Computed values

crystal, symmetry, case, method, DOS within ~0.2 eV of E_F [states/eV per atom], average Fermi velocity [10⁵ m/s], energy difference ΔE with respect to the unstrained lattice [meV/atom], average in-plane stress (tensile positive) [GPa]
ReW3, No. 10, "+2% (001) biaxial strain, out-of-plane dimension fixed", PBEsol, 0.742, 5.833, 27.51, 14.01